Computed values

α-quartz SiO2(0001) with 9.7 geminal silanols per nm², etch step (*O)2SiF2 + H2(g) → (*O)SiHF2 + *OH (H2 breaking the Si-O back bond), 1.44 nm² cell
functional: transition-state theory on RPBE//r2SCAN+rVV10
remark: r2SCAN+rVV10 missed its lab check on barriers; a higher saddle may lie on the way; a lower path may exist
log10 of the reaction rate per free site in s⁻¹ from the gas phase at 1 Torr and 25 °C: -40.5
log10 of the reaction rate per free site in s⁻¹ from the gas phase at 1 Torr and 250 °C: -21.4
log10 of the reaction rate per free site in s⁻¹ from the gas phase at 1 Torr and 600 °C: -11.3

otherwise H-covered Si(110), reaction SiH2Cl2(g) → SiH2Cl* + Cl* (dissociative adsorption) at two top atoms that surface each other across a trough (bare Si and bare Si), 1.25 nm² cell
functional: transition-state theory on r2SCAN+rVV10
remark: this method missed its lab check on barriers; a lower path may exist
log10 of the reaction rate per free site in s⁻¹ from the gas at 1 Torr and 400 °C: 0.2
log10 of the reaction rate per free site in s⁻¹ from the gas at 1 Torr and 600 °C: 0.6
log10 of the reaction rate per free site in s⁻¹ from the gas at 1 Torr and 800 °C: 0.9
log10 of the reaction rate per free site in s⁻¹ from the gas at 1 Torr and 1000 °C: 1.1
common logarithm of the rate constant in s⁻¹ for the adsorbed reactant to cross the barrier at 400 °C: 8.7
common logarithm of the rate constant in s⁻¹ for the adsorbed reactant to cross the barrier at 600 °C: 9.4